DFT results

intermetallic ZrIn2Ga (I4/mmm, No. 139) was studied in DFT (LDA), where its elastic constant C13 equals 50.63 GPa, its elastic constant C33 equals 181.5 GPa, its elastic constant C44 equals 67.93 GPa, its Poisson's ratio (Hill average) equals 0.233, its longitudinal speed of sound in a polycrystal equals 4.816 km/s and its transverse speed of sound in a polycrystal equals 2.842 km/s.
Al3PAs2 (I-4m2) was studied in PBEsol+D3(BJ), where its elastic constant C13 equals 63.06 GPa, its elastic constant C33 equals 117.0 GPa, its elastic constant C44 equals 54.20 GPa, its Poisson's ratio (Hill average) equals 0.283, its Vickers hardness (empirical estimate) equals 6.250 GPa and its longitudinal speed of sound in a polycrystal equals 6.377 km/s.